According to HSE, the point defect Pb_Na in As1 Be1 Na1 in P63/mmc (1 in 8) has a calculated largest Eg near the Fermi energy of 1.148 eV, a calculated gap between the highest occupied and lowest unoccupied levels of 0.000 eV, a total spin moment ms of the cell of 1 μB and a maximum atom-resolved spin moment of 0.164 μB.

According to r2SCAN+rVV10, the point defect Fe_Ni (next to 9 Ni and 3 Pt) in Ni5 Pt3 in C2/m (1 in 15) has a density of electronic states g(E) within roughly 0.4 eV on either side of the Fermi level of 0.899 states/eV per atom, a spin polarisation in the vicinity of the Fermi level of -55.85 %, a total spin moment ms of the cell of 17.28 μB and a maximum atom-resolved spin moment of 3.289 μB.